La3Mg2Ag4As6 in #157, neutral V_La by r²SCAN -> change of the net moment by a vacancy 0.00 μB
Ho6Ir5 in #71, neutral V_Ho by r²SCAN (remark: 4f moments left out) -> change of the net moment by a vacancy 0.00 μB
Ag24Si7BO32 in R3, neutral O vacancy by r²SCAN -> change of the net moment by a vacancy -1.29 μB
ScTiN2 in #141, neutral V_N by r²SCAN -> change of the net moment by a vacancy 0.00 μB
LiUN2 in I41/amd, neutral N vacancy by r²SCAN -> change of the net moment by a vacancy 1 μB
orthorhombic LaInO3 in Pnma, neutral O vacancy by HSE06 -> change of the net moment by a vacancy 0.00 μB
Lu2O3 (lutetia) in #206, neutral V_Lu by r²SCAN -> change of the net moment by a vacancy 1 μB
BaPtSb in #194, neutral V_Ba by r²SCAN -> change of the net moment by a vacancy 0.00 μB
MgCo2S4 (magnesium cobalt sulfide) in #227, neutral V_S by r²SCAN -> change of the net moment by a vacancy 0.00 μB
CuAl2Sn2As5 in #5, neutral V_Cu by r²SCAN -> change of the net moment by a vacancy 0.00 μB
Sr5La2Pd17 in #35, neutral V_Pd by r²SCAN -> change of the net moment by a vacancy 0.00 μB
Ru2TeS3 in #146, neutral V_Te by r2SCAN+rVV10 -> change of the net moment by a vacancy 0.00 μB
Bi3Ga5O12 in #230, neutral V_Ga by r²SCAN -> change of the net moment by a vacancy 1 μB
Na2NiIrO6 in R3, neutral O vacancy by r2SCAN+U -> change of the net moment by a vacancy 2 μB
Mg3CdSe4 in P-43m, neutral Mg vacancy by r2SCAN+rVV10 -> change of the net moment by a vacancy 0.00 μB
Co3Ni4 in #139, neutral V_Co by r²SCAN -> change of the net moment by a vacancy -1.64 μB